DFT results

According to PBEsol, orthorhombic intermetallic SrCaPt2Zn (Imm2, no. 44) has a volume of 21.6 Å³/atom.
According to r²SCAN, Sr4Po3S (Pm-3m) has a volume of 37.4 Å³/atom.
According to r2SCAN+rVV10+SOC, HgAsP (P3m1) has a volume of 24.8 Å³/atom.
According to LDA, tetragonal sodium thallium tantalum selenide (Na2TlTaSe4) (I-42m, no. 121) has a volume of 25.2 Å³/atom.
According to r²SCAN, triclinic Al3 Ga1 O4 P4 Zn4 (P1, no. 1) has a volume of 15.6 Å³/atom.
At the PBEsol level, half-Heusler ZrPtSn shows a volume of 21.2 Å³/atom.
According to LDA, tetragonal intermetallic Mg4CuGa (I422, no. 97) has a volume of 18.1 Å³/atom.
According to CHGNet 0.3.0 (machine-learned potential), cubic platinum aluminum gallium germanide (Pt4AlGa3Ge4) (P-43m, no. 215) has a volume of 18.2 Å³/atom.